Computed values

Within HSE06, oxygen-vacancy–hydrogen complex near the interface of an amorphous Al2O3 film on amorphous InGa3Zn2O8 (within non-crystalline InGa3Zn2O8, 0.8 Å from interface no. 2) (remark: one site in one model; one charge is only metastable; the glass itself may hold the carrier; the passivant doesn't stay bonded at the defect; includes a wider rearrangement of the stack; this method missed its lab check) is found to have a thermodynamic charge-state transition energy (+3/+1) measured from the valence band top of amorphous InGa3Zn2O8 of 3.27 eV.